Calculated properties

At the HSE06 on r2SCAN geometries level, a Ga atom (bonded to 5 O at 1.88 to 1.97 Å) in low-density a-InGaZnO4 (ρ = 5.24 g/cm³) (defect-free, quenched sample 8) (remark: such values missed their lab check; a learned potential made the glass) shows a quadrupole coupling C_Q of ⁷¹Ga of 10.0 MHz.

At the HSE06 ΔSCF on r2SCAN geometries level, a sulfur-on-oxygen substitution complexed with a boron-on-silicon substitution in α-quartz silicon(IV) oxide (P3221) (charge -1, atom: Si with 3 O at 1.63 to 1.64 Å and 1 S at 2.04 Å, 2.0 Å from the defect) (remark: such values missed their lab check; the frozen core may make Si's shifts 10 to 20% too large) shows a core-level Si 2p binding-energy shift (relative to the perfect crystal) of -1.66 eV.